DFT results

r2SCAN gives W substituting for Nb (WNb) in tetragonal titanium niobium germanide (TiNbGe) (I4/mmm) (1 in 10) a density of states N(E) averaged over approximately E_F ± 0.4 eV of 0.531 states/eV per atom.

r2SCAN gives a neutral Mg vacancy (next to 12 Mg) in Mg3Hf2 (R-3m) (35-atom cell) a density of states N(E) averaged over approximately E_F ± 0.4 eV of 0.559 states/eV per atom.